{"compound": "BaCu(PO4)Cl", "space_group": "P212121", "method": "r2SCAN", "electron mass (along a) [m_e]": 6.6}
{"compound": "CsPHSe3", "space_group": "C2/m, no. 12", "method": "r²SCAN+rVV10", "electron mass (along b) [m_e]": 0.29, "electron mass (at 4° from a) [m_e]": 0.33, "electron mass (at 4° from the normal to the ab plane) [m_e]": 6.7}